compound; symmetry; system; method; remark; result
Ni3AuInBi(11-20) surface; P3m1; 4.4 Å thick film; r²SCAN+rVV10; -; surface energy 1.01 J/m²
TeSe3O; P1; substitutional As impurity at the Se site (site 4 of 6), 1/18 substitution; r²SCAN; -; "lattice constant a 4.391 Å; lattice constant b 6.271 Å; lattice constant c 10.14 Å; mean distance from the doped site to its 2 nearest neighbours 2.591 Å; change in volume per atom -3.796 %"
Cs2NH5; Cm; -; HSE06; -; formation energy -0.26 eV per atom
NbMo2ReS8; Pmm2; substitutional As impurity at the S site (next to 1 Mo and 2 Re), 1/16 substitution; PET-MAD-S 1.6 (machine-learned potential); doubtful: it includes the strain energy of another functional's geometry; substitution energy 0.71 eV
TaW2Mo4; I4mm; -; PET-MAD-S 1.6 (machine-learned potential); -; "shear modulus (Hill average) 97.02 GPa; Young's modulus (Hill average) 249.4 GPa; elastic constant C11 329.7 GPa; elastic constant C12 125.1 GPa; elastic constant C13 127.2 GPa; elastic constant C33 322.2 GPa"
Ga4Al4N7As; Cm; neutral N vacancy (site 2 of 7), 32-atom cell; HSE06; -; density of states within about 0.4 eV of the Fermi level 0.062 states/eV per atom
SrPt2GaAl; I-4m2; Ni substituting for Pt, 1 in 10; HSE06; -; substitution energy 1.67 eV
Bi2GeO5; Cm; substitutional As impurity at the O site (site 3 of 4), 1/20 substitution; r²SCAN; -; "net spin moment of the cell 1 μB; largest spin moment on one atom 0.357 μB"
barium zincate; Cmcm; neutral Ba monovacancy, relative to the pure elements, supercell of 32 atoms; r²SCAN+D4; -; formation energy 7.82 eV
MgRuNiAl(110) surface; F-43m; 8.4 Å thick film; r²SCAN; doubtful; density of states within about 0.2 eV of the Fermi level 0.704 states/eV per atom
LaPd5Al2; I4/mmm; (100) surface, 4.2 Å film; r²SCAN; doubtful; density of states within about 0.2 eV of the Fermi level 0.516 states/eV per atom
Sr3In2As4; C2/m; -; PBEsol; -; bulk modulus 24 GPa
IrCo7Ni2; C2/m; (110) surface, 9.8 Å film; r²SCAN; -; theoretical band gap 0.00 eV
HfCrN; P4/nmm; substitutional Ni impurity at the Cr site, 1/8 substitution; r²SCAN; doubtful: the cells may be in different spin or electronic states, so their differences needn't come from the stated change; substitution energy -1.42 eV
copper germanium telluride; Cc; neutral interstitial H atom, relative to the pure elements, supercell of 36 atoms; r²SCAN+SOC; doubtful: it includes the strain energy of another functional's geometry; formation energy 1.16 eV
Tl2PbHfSe4; C2/c; neutral Tl-on-Pb antisite, relative to the pure elements, supercell of 32 atoms; rev-vdW-DF2; doubtful: it includes the strain energy of another functional's geometry; formation energy 0.90 eV
Ge3Sb2Se2Te4; Cm; neutral Sb-on-Se antisite (site 1 of 2), relative to the pure elements, supercell of 33 atoms; HSE06; doubtful: it includes the strain energy of another functional's geometry; formation energy 0.70 eV
Au2SnBi; P-6m2; -; HSE06; -; density of states within about 0.4 eV of the Fermi level 0.369 states/eV per atom
AlCoNiAg; Pmmm; -; PBEsol; -; volume 12.5 Å³ per atom
Sc2Ti2Ni8AlGa3; Cm; -; r²SCAN; -; theoretical band gap 0.00 eV
RuCo2Al; Fm-3m; -; HSE06; -; "density of states within about 0.2 eV of the Fermi level 0.161 states/eV per atom; spin polarisation near the Fermi level 64.13 %; largest spin moment on one atom 1.812 μB"
Ti5In3; Cmmm; Sn substituting for In (next to 4 In and 8 Ti), 1 in 12; PBEsol+DMFT; -; "largest lasting moment of a d shell in the paramagnet 0.522 μB; largest instantaneous moment of a d shell 1.719 μB"
SrMgGaGe2; I-4m2; neutral Mg-on-Ga antisite, 25 atoms per supercell; HSE06; -; density of states within about 0.4 eV of the Fermi level 0.309 states/eV per atom
CoIn2(100) surface; Fddd; 3.9 Å thick film; PBEsol; -; magnetic moment 0.32 μB per atom